Calculated properties

Within r2SCAN, YIn₂GaN₄ (010) [No. 8] (7.1 Å thick layer) is found to have a ⟨d_NN⟩ of 2.012 Å, a separation of the film's two opposite outermost atomic planes of 5.831 Å and a shortest interatomic distance of 1.850 Å. A 2D sheet of TaSnS₃Se [No. 6] (2-layer slab) was studied in r2SCAN+D3(BJ), where its ⟨d_NN⟩ equals 2.488 Å, its height difference Δz between the highest and lowest atoms equals 8.891 Å and its average interlayer spacing equals 5.920 Å. A sheet of 3R-MoS2 [R3m] (2 layers) was studied in r2SCAN+D3(BJ), where its ⟨d_NN⟩ equals 2.401 Å, its height difference Δz between the highest and lowest atoms equals 9.278 Å and its average interlayer spacing equals 6.169 Å. La₂ScFeO₆ (112̄0) [No. 187] (7.6 Å thick layer) was studied in PBE (remark: not the ground state), where its ⟨d_NN⟩ equals 2.021 Å, its separation of the film's two opposite outermost atomic planes equals 5.816 Å and its shortest interatomic distance equals 1.804 Å. Fe₂O₃ (0001) [No. 167] (8.9 Å thick layer) was studied in PBE, where its ⟨d_NN⟩ equals 1.888 Å and its separation of the film's two opposite outermost atomic planes equals 7.895 Å. In₃P₂Sb (112̄0) [No. 156] (4.3 Å thick layer) was studied in PBEsol, where its ⟨d_NN⟩ equals 2.541 Å, its separation of the film's two opposite outermost atomic planes equals 3.248 Å and its shortest interatomic distance equals 2.486 Å. Within PBE, the (010) surface of B3N2P [Cm] (6.7 Å film) is found to have a ⟨d_NN⟩ of 1.476 Å, a separation of the film's two opposite outermost atomic planes of 6.234 Å and a shortest interatomic distance of 1.281 Å. A (001) thin film of ZrPt (around 8 angstroms thick, outermost platinum swapped out for aluminum) was studied in PBEsol, where its ⟨d_NN⟩ equals 2.730 Å, its height difference Δz between the highest and lowest atoms equals 6.780 Å and its nearest-neighbour distance from a substitution site to the rest of the slab equals 2.755 Å. A sheet of PbBr2 [Cmce] (3 layers) was studied in r2SCAN+rVV10, where its ⟨d_NN⟩ equals 3.039 Å, its height difference Δz between the highest and lowest atoms equals 16.35 Å and its average interlayer spacing equals 6.490 Å. A 2D sheet of SbNbS₄ [No. 10] (2-layer slab) was studied in PBE+D3(BJ), where its ⟨d_NN⟩ equals 2.476 Å, its height difference Δz between the highest and lowest atoms equals 8.547 Å and its average interlayer spacing equals 5.590 Å. tetragonal Mn₂As (001) [No. 129] (12.6 Å thick layer) was studied in PBE, where its ⟨d_NN⟩ equals 2.476 Å, its separation of the film's two opposite outermost atomic planes equals 10.28 Å and its shortest interatomic distance equals 2.431 Å. Within PBEsol, KLuF₄ (112̄0) [No. 166] (5.8 Å thick layer) is found to have a ⟨d_NN⟩ of 2.193 Å, a separation of the film's two opposite outermost atomic planes of 5.666 Å and a shortest interatomic distance of 2.055 Å. The (001) surface of CoTa2O6 [P42/mnm] (18.0 Å film) was studied in r2SCAN, where its ⟨d_NN⟩ equals 1.938 Å, its separation of the film's two opposite outermost atomic planes equals 17.53 Å and its shortest interatomic distance equals 1.871 Å. Within PBEsol, Ti₂SO (010) [No. 44] (6.1 Å thick layer) is found to have a ⟨d_NN⟩ of 2.078 Å, a separation of the film's two opposite outermost atomic planes of 4.472 Å and a shortest interatomic distance of 1.957 Å. The (001) surface of Co2NiCu2 [Immm] (12.4 Å film) was studied in PBEsol, where its ⟨d_NN⟩ equals 2.415 Å, its separation of the film's two opposite outermost atomic planes equals 10.98 Å and its shortest interatomic distance equals 2.389 Å. The (11-20) surface of Ga3Al2P4As [R3m] (3.9 Å film) was studied in PBE, where its ⟨d_NN⟩ equals 2.320 Å, its separation of the film's two opposite outermost atomic planes equals 2.661 Å and its shortest interatomic distance equals 2.302 Å.